Computed values

## Ta3AsP2 in P-6m2
PET-OMat-S (machine-learned potential) results
Voigt–Reuss–Hill shear modulus: 120.7 GPa
Young's modulus (Voigt–Reuss–Hill average): 298.5 GPa
elastic stiffness coefficient c11: 276.8 GPa
elastic stiffness coefficient c12: 115.7 GPa
elastic stiffness coefficient c13: 134.9 GPa
elastic stiffness coefficient c33: 404.5 GPa

## chalcopyrite CuBSe2
AFQMC results
crystal binding energy relative to isolated atoms: 3.963 eV/atom

## gamma-TiCu in P4/nmm, +3% biaxial strain in the (110) plane
EAM (force field) results
lowest optical phonon frequency at Γ (imaginary shown as negative): 139.8 1/cm

## AgVZr in P4/nmm
r2SCAN meta-GGA results
mean atomic volume: 18 Å³ per atom

## Fe2CaBa3O9 in P-3m1
MACE-MPA-0 (machine-learned potential) results
remark: not the ground state
mean atomic volume: 14 Å³ per atom

## PdK4P2S8 in P-1
r2SCAN meta-GGA results
lowest optical phonon frequency at Γ (imaginary shown as negative): 41.67 1/cm

## CdMgSi2As4 in I-4, uniaxial [110] strain of -1.2%
DFT (PBEsol) results
remark: doubtful
relative permittivity εr (electronic contribution, averaged over directions): 11.78
isotropically averaged refractive index n(λ → ∞): 3.432

## NaLiCd3O4 in Cm
HSE06 hybrid DFT results
theoretical density: 5.601 g cm⁻³
nearest-neighbor distance averaged over all atoms: 2.106 Å
a-axis lattice constant: 11.60 Å
length of lattice vector b: 3.464 Å
unit-cell edge length c: 8.409 Å
∠(a, c) of the conventional cell: 130.8 deg

## PbZnSr2Te4 in P2/m
DFT (PBEsol) results
hole effective mass (harmonic mean over directions): 0.634 m_e
Voigt–Reuss–Hill shear modulus: 14.05 GPa
Young's modulus (Voigt–Reuss–Hill average): 37.87 GPa
Voigt-Reuss-Hill Poisson ratio ν_VRH: 0.348
longitudinal wave speed cL in a polycrystal: 3.128 km s⁻¹

## Ag2CuC3N3S3 in Cm
PET-OMAD-S (machine-learned potential) results
mean atomic volume: 20 Å³ per atom

## Cd2Mg2TeS3 in Pm
PET-MAD-S 1.6 (machine-learned potential) results
E_form: -1.0 eV/atom

## Rb3BrI2 in P-3m1
r2SCAN meta-GGA results
me*: 0.36 m_e

## Zr2RuN3 in P-3m1
r2SCAN meta-GGA results
E_form: -1.2 eV/atom

## SiC in P42/mnm
TASK results
computed direct gap Eg,dir: 3.885 eV
measured: SiC (3C, F-43m): smallest direct gap 5.8 eV (X5v-X1c critical point transition, assigned with band calculation, reflectivity)

## Sn3Mg4GeP8 in P1
DD-PBE0 results
computed band gap: 2.1 eV

## ScGaN2 in R-3m, +2% uniaxial strain along [0001], other dimensions held
DD-RSH-CAM results
computed band gap: 2.8 eV

## Zn8SeTe7 in P-42m
N12 results
mean atomic volume: 27 Å³ per atom

## AgRhCa2N in P4/mmm
HSE06 hybrid DFT results
elastic stiffness coefficient c33: 316.9 GPa
elastic stiffness coefficient c44: 32.48 GPa
Voigt-Reuss-Hill Poisson ratio ν_VRH: 0.268
longitudinal wave speed cL in a polycrystal: 5.091 km s⁻¹
shear sound speed (polycrystalline): 2.869 km s⁻¹
Debye characteristic temperature from elastic data: 353.8 K

## NbTaSnO6 in Cm, (001)-plane biaxial strain: +1%
DFT (PBEsol) results
mean atomic volume: 15 Å³ per atom

## GaSnAgF6 in P312
DFT (PBEsol) results
lowest optical phonon frequency at Γ (imaginary shown as negative): -33.10 1/cm
relative permittivity εr (electronic contribution, averaged over directions): 3.158
isotropically averaged refractive index n(λ → ∞): 1.777
optical birefringence (extraordinary minus ordinary): -0.018

## Al3Au5CoZr3 in Imm2
r2SCAN meta-GGA results
theoretical density: 11.17 g cm⁻³
nearest-neighbor distance averaged over all atoms: 2.601 Å
a-axis lattice constant: 4.577 Å
length of lattice vector b: 13.86 Å
unit-cell edge length c: 6.552 Å
Co-site bond length averaged over the 14 nearest neighbours: 3.013 Å

## AgCuGeS2Te in Cm, (010)-plane biaxial strain: +1.5%
r2SCANh results
computed direct gap Eg,dir: 1.111 eV
total energy per atom referenced to zero strain: 3.686 meV per atom
mean in-plane stress (negative in compression): 1.668 GPa

## TiK2H6 in P-62m
HSE06 hybrid DFT results
incompressibility: 42 GPa

## super-Cmcm InSb, uniaxial [001] strain of +2.4%
DFT (PBEsol) results
electronic DOS in a window of about ±0.4 eV centered on the Fermi energy: 0.379 states/eV per atom
applied uniaxial stress (σ > 0 for tension): 1.008 GPa

## Pb7Sn3 in C2/m
SevenNet-0 (machine-learned potential) results
mean atomic volume: 31 Å³ per atom

## Hf6SeS5 in P-62m
r2SCAN meta-GGA results
electronic DOS in a window of about ±0.4 eV centered on the Fermi energy: 0.297 states/eV per atom
Γ-point frequency of the computational cell's topmost phonon branch: 337.0 1/cm
enthalpy of mixing ΔH_mix from the P63/mmc end members HfSe and HfS: 9.609 meV per atom

## LiYO2 in R-3m
r2SCAN meta-GGA results
computed direct gap Eg,dir: 3.982 eV

## Sn2AgMgSr in I-4m2, uniaxial [001] strain of -1.5%
r2SCAN+D3(BJ)+SOC results
mean atomic volume: 26 Å³ per atom

## Ba2Ag2AsSb in P-6m2
r2SCAN meta-GGA results
remark: without LO-TO splitting
highest Γ-point phonon frequency: 161 1/cm

## AlScN2 in R3m, (0001)-plane biaxial strain: +1%
DFT (PBEsol) results
mean atomic volume: 13 Å³ per atom

## CdPt4 in R-3m
DFT-LDA results
mean atomic volume: 15 Å³ per atom

## CaMgSe2 in R-3m
MS2 results
computed direct gap Eg,dir: 3.431 eV